| Compound | Symmetry | Functional | Theoretical band gap [eV] | measured |
|---|---|---|---|---|
| GaTe | R3m | HSE06 hybrid DFT | 0.80 | GaTe (C2/m): band gap = 1.66 eV (298 K) |
| ordered Ti0.5Hf0.5C | P63mc | GGA-PBEsol | 0.49 | - |
| orthorhombic Ta3N5 | - | mBJ | 2.15 | - |
| GeSi2C3 | P3m1 | HSE06 hybrid DFT | 2.81 | - |